Computed values

BLYP run on Zr3CP (Cmcm) (remark: doubtful: it includes the strain energy of another functional's geometry) finished: formation energy = -1.1 eV per atom
DFT-PBEsol run on TiV2MoN4 (P3m1), Vac_V (q = 0) defect (site 2 of 2), 32-atom host supercell finished: density of states within about 0.4 eV of the Fermi level = 0.427 states/eV per atom
DFT (LDA) run on MoRu2Co (Pmm2) finished: density of states within about 0.4 eV of the Fermi level = 0.926 states/eV per atom
DFT-r2SCAN run on ordered In0.875Al0.125P (Fmm2), P_i (q = 0) defect, 32-atom host supercell finished: calculated widest gap near the Fermi level = 0.963 eV, calculated gap between filled and empty levels = 0.000 eV
MS-PBEl run on BaLaTe2 (R3m), Ca_Ba defect, substituted fraction x = 1/7 finished: density of states within about 0.4 eV of the Fermi level = 0.513 states/eV per atom
r2SCAN+rVV10 run on NbSe2 (P63/mmc), W substituting for Nb (site 1 of 2), 25% W finished: lattice constant a = 3.444 Å, lattice constant c = 25.10 Å, mean distance from the doped site to its 6 nearest neighbours = 2.558 Å, change in volume per atom = -1.879 %
DFT-r2SCAN run on NaPSe3 (P-1) finished: lattice constant a = 6.855 Å, lattice constant b = 7.075 Å, lattice constant c = 7.120 Å, density = 3.610 g/cm³, mean distance to the nearest neighbour = 2.341 Å, shortest distance between two atoms = 2.136 Å
r2SCAN+rVV10 run on Pb3SnSe4 (I4/mmm), Li_i (q = 0) defect, 32-atom host supercell finished: calculated gap between filled and empty levels = 0.000 eV